Calculated properties

- Cd2Zn3S3Se2 (space group R3m): DFT (r2SCAN) formation energy -0.84 eV/atom